TASK gives V_O + N near the interface of o-HfO2(100) on amorphous SiO2 (0.3 Å from interface 1, on the orthorhombic HfO2 side) (remark: one site in one model; the defect moves or rebonds away from this site; includes a wider rearrangement of the stack; the same calculation in HSE06 missed its lab check) a thermodynamic transition level (+5/0) with respect to the valence band maximum of orthorhombic HfO2 of 1.49 eV and a thermodynamic transition level (+5/-1) with respect to the valence band maximum of orthorhombic HfO2 of 1.48 eV.